Simulation summary

## initially bare ZrN(100), after adsorbing 19.1 F per nm², reaction HF(g) → F(surface) + 1/2 H2(g), 0.84 nm² cell
r²SCAN+rVV10 results
remark: not checked against measurements; a rebuilt layer, which a real surface needn't reach; the slab may be too thin
mean energy of reaction for building up this coverage from zero: -1.77 eV

## non-crystalline In2O3, O atom (neighbours In at 2.15 Å (which has 5 O), In at 2.22 Å (6 O), In at 2.23 Å (5 O), In at 2.33 Å (6 O)), defect-free, quenched sample 5, 1 eV broadening, energy scale calibrated to ZnO's measured peak
LAK with a full core hole on r²SCAN geometries results
remark: not checked against measurements; a learned potential made the glass
O K-edge σ_abs at peak 1 of 3: 1.32 Mb
O K-edge absorption cross section at the 2nd of 3 peaks: 0.57 Mb
O K-edge XANES intensity at the top of peak 3 of 3 (as a cross section): 0.46 Mb

## theta-Al2O3 (C2/m), F on O's site next to Ga on Al's site, in its lowest form at each charge
r2SCAN results
remark: not checked against measurements
relaxation volume in charge state -1 with the Fermi level at the valence band maximum: 7.3 Å3
relaxation volume for q = -1, E_F at the CBM: 0.1 Å3
strain derivative of the defect formation energy, dE_f/dε, for biaxial tension in the (001) plane, q = -1, E_F at the VBM: -137 meV/%
formation energy strain slope, uniaxial tension ∥ [100], q = -1, E_F − E_VBM = 0: -37 meV/%

## 4H-SiC (P63mc), Al on Si's site next to Si on C's site, in its lowest form at each charge
HSE06 results
remark: not checked against measurements
relaxation volume in charge state +1 with the Fermi level at the valence band maximum: 14.8 Å3
relaxation volume for q = +1, E_F at the CBM: 15.2 Å3
strain derivative of the defect formation energy, dE_f/dε, for biaxial tension in the (001) plane, q = +1, E_F at the VBM: -649 meV/%
formation energy strain slope, uniaxial tension ∥ [100], q = +1, E_F − E_VBM = 0: -257 meV/%

## wurtzite GaN (P63mc), fluorine–germanium complex (F_i–Ge_Ga), charge +1, spin 1/2, about C1 symmetry, nucleus: N with 3 Ga at 1.89 to 1.95 Å and 1 F at 2.15 Å, with the most spin
PBEsol on HSE06 geometries results
remark: this charge is never the stable one
isotropic ¹⁴N hfcc: 23.9 MHz
nitrogen-14 anisotropic hyperfine parameter (A∥ − a)/2: 34.2 MHz
¹⁴N quadrupole coupling constant e²qQ/h: 3.30 MHz
Voronoi atomic spin population ρ: 0.709 electrons

## tetragonal IrO2 (P42/mnm), vacancy-mediated migration of indium, on Ir's site, paired with a vacancy of Ir
RPBE on r²SCAN geometries results
remark: not checked against measurements; activation energies built on it missed their lab check
activation energy for migration in the [1-10] direction: 4.02 eV
upper limit of the migration energy within the (001) plane: 4.37 eV
upper bound on the 3D migration barrier: 4.37 eV
peak energy of the highest impurity–vacancy exchange step, measured from the most strongly bound impurity–vacancy pair: 2.36 eV

## In-Ga-Zn oxide (amorphous, 3:2:1 metal atomic ratio), In atom (with a share of the trapped electrons; neighbours O at 2.13, 2.14, 2.37 and 2.54 Å; nearest metal In at 2.88 Å; 3.0 Å from the defect) at interstitial H (charge -1; as a hydroxyl; nearest metals Zn at 2.4 Å, Zn at 2.6 Å, Ga at 2.7 Å, In at 2.7 Å and In at 3.0 Å)
r2SCAN results
remark: a learned potential made the glass; metals trap two of the electrons, and in HSE06 such forms are almost never as stable as charge +1; includes a lasting rearrangement of the glass
excess s-electron population in the atomic sphere over that of the same atom in the absence of the defect: 0.16

## F-43m phase of BAs with Sn-for-B substitution at 3.12% of the B positions (doping level 1.1×10²¹ cm⁻³), periodic array of neutral dopants, at the undoped r2SCAN lattice, no spin-orbit coupling
TASK on r²SCAN geometries results
remark: not checked against measurements
Fermi level relative to the conduction band minimum of the undoped host at the same electron concentration with a jellium background: 0.313 eV

## interstitial H in amorphous In-Ga-Mg oxide (In:Ga:Mg = 1:1:1), 154-atom sample no. 5
HSE06 + transition-state theory with r²SCAN prefactors results
remark: a learned potential made the glass; the activation energy is too high, to judge by measurements on In-Ga-Zn oxides
log10(D [cm²/s]) (q = +1, T = 100 °C): -26.1
log10(D [cm²/s]) (q = +1, T = 200 °C): -20.5
log10(D [cm²/s]) (q = +1, T = 300 °C): -16.9
log10(D [cm²/s]) (q = +1, T = 400 °C): -14.3

## In-Ga-Zn oxide (amorphous, 2:1:2 metal atomic ratio), O atom (bonded to 2 In and 1 Zn at 1.97 to 2.09 Å), defect-free, quenched sample 6
HSE06 on r²SCAN geometries results
remark: such values missed their lab check; a learned potential made the glass
¹⁷O quadrupole coupling constant (C_Q): 4.48 MHz

## hydroxylated monoclinic HfO2(-111), with 2.3 terminal OH and 2.3 bridging OH per nm², gain peak (mostly the bend of CH bonded to two C and Hf; the 2nd highest in wavenumber of 4 such) in the infrared difference spectrum (after less before, reacting groups only, field normal to the surface, 20 cm-1 line width) of the step O-H* + HfCp2Cl2 → O-Hf(C5H5)2Cl* + HCl, 1.3 nm² cell
r²SCAN+rVV10 results
remark: such values missed their lab check in r2SCAN+rVV10; other bonds also changed, which the equation doesn't show; the product may have lower forms
harmonic wavenumber: 1102 cm-1

## In-Ga-Zn oxide (amorphous, 2:2:1 metal atomic ratio), O atom (neighbours Ga at 1.83 Å (which has 4 O), Zn at 1.99 Å (4 O), In at 2.18 Å (6 O)), defect-free, quenched sample 8, 1 eV broadening, energy scale calibrated to ZnO's measured peak
r²SCAN with half a core hole results
remark: such values missed their lab check; a learned potential made the glass
onset energy of the oxygen K-edge NEXAFS spectrum at the 0.25 Mb level: 531.74 eV
O K-edge XAS centroid (528–548 eV): 538.71 eV
oxygen K-edge absorption peak energy (1st of 2 peaks): 536.1 eV
O K-edge NEXAFS peak energy (2nd peak out of 2): 538.4 eV

## monoclinic Ga2O3, sulfur–beryllium complex (S_O–Be_Ga), charge +1, on the Ga site with 4 O at 1.84 to 1.87 Å and the O site with 3 Ga at 1.84 to 1.94 Å
r2SCAN results
remark: such values missed their lab check, which had only other elements
initial-state Ga 2p BE shift vs. pristine bulk (one atom, 4.4 Å from defect center): 0.84 eV

## In-Ga-Zn oxide (amorphous, 1:4:1 metal atomic ratio), Ga atom (bonded to 5 O at 1.87 to 2.09 Å), defect-free, quenched sample 5
HSE06 on r²SCAN geometries results
remark: such values missed their lab check; a learned potential made the glass
NQCC C_Q for Ga-71: -26.2 MHz

## HBr on NH2-functionalized α-cristobalite SiO2(101) (4.9 NH2 per nm²), coverage 0.61 per nm², intact
RPBE-D3//r²SCAN+rVV10 results
remark: not checked against measurements; the surface is metastable, as it has a lower form; at best metastable, as a reacted form is lower in r2SCAN+rVV10
adsorption energy E_ads (negative = exothermic): -0.42 eV

## amorphous Al2O3 layer on beta-Ga2O3(-201), O atom (bonded to 3 Al at 1.77 to 1.82 Å; 2.3 Å from the defect's centre; 2.8 Å into the amorphous Al2O3 from the interface) at an O vacancy (charge +1; spin moment 1 μB; 4.4 Å into the amorphous Al2O3 from the interface) in a stack
r²SCAN ΔSCF on HSE06 geometries results
remark: atoms' shifts narrowly missed their lab check; one small model of the interface; the glass has partly ordered; the mean of any spin-split line; includes this model's interface dipole
O 1s core-level binding-energy shift vs. the mean line in undefected β-Ga2O3: 1.26 eV